Formula	Space group	Theory	E_form [eV atom⁻¹]	expt.
LiTlSnBr4	P21/m	r²SCAN+rVV10	-1.08	-
HfTi2Ge	Cmcm	r2SCAN	-0.56	-
CaCl3F12	R3c	r2SCAN	-1.26	-
antiferroelectric NaCN	Pmmn	r2SCAN	-0.29	NaCN (III): formation enthalpy -21.46 kcal/mol
Sr3Sm2PuN6	C2/m	r2SCAN	-1.28	-
Gd4N2Se3	C2/m	r2SCAN	-2.05	-
Pd5AlSe	P4/mmm	r2SCAN	-0.48	-
Rb2SmAcSe4	P2/m	r²SCAN+rVV10	-2.05	-
Sr2Ir3Sn	R-3m	r2SCAN	-0.38	-
YAgMo2O8	P-1	r2SCAN	-2.29	-
CsCu2TcBr8	C2/m	r²SCAN+rVV10	-0.72	-
BaLa(BO3)2	R-3	r2SCAN	-2.89	-